Within r2SCAN, the (101) surface of Ti5Se4 (I4/m) (9.7 Å film) is found to have an electron work function of 3.49 eV.
A (001) slab of Ba3GeO (Pnma, no. 62) (7.4 Å thick) was studied in PBEsol, where its conduction band minimum below the vacuum level equals 1.70 eV.
A two-dimensional structure of ScSeCl was studied in HSE12, where its calculated largest spacing between adjacent energy levels near the Fermi level equals 2.772 eV and its calculated energy gap between occupied and unoccupied states equals 2.772 eV.
In experiments on Hg2SO4 (P2/c), the formation enthalpy is -743.09 kJ/mol, or -1.1002 eV/atom (298 K). Hg2SO4 (P2/c) was studied in LDA (remark: doubtful: it includes the strain energy of another functional's geometry), where its ΔEf equals -1.21 eV/atom.
Within LDA, a (100) slab of Fe2La3B2N3 (I4/mmm, no. 139) (3.6 Å thick) (remark: doubtful: it includes the strain energy of another functional's geometry) is found to have a surface energy of 1.66 J/m^2.
Within HSE06, Rh3Mg3Ge (R-3m, no. 166) is found to have a DOS within ~0.4 eV of EF of 0.148 states/eV per atom.
Within r2SCAN, a (110) slab of AlRu4Nb3 (P4/mmm, no. 123) (4.3 Å thick) is found to have a ⟨dNN⟩ of 2.545 Å, a distance between the top and bottom atomic planes of the slab of 2.226 Å and a shortest nearest-neighbor distance of 2.503 Å.
A Se_Sb center in In4As3Sb (P1, no. 1) (sublattice concentration 1/4) was studied in r2SCAN (remark: doubtful), where its ΔE_sub equals -0.37 eV.